DFT results

Within DFT-r2SCAN, the (001) surface of HfAgZn (space group P4/nmm) (10.7 Å film) is found to have an average nearest-neighbor distance of 2.754 Å, a film thickness t from the outermost nuclear positions of 8.492 Å and a shortest interatomic distance of 2.716 Å.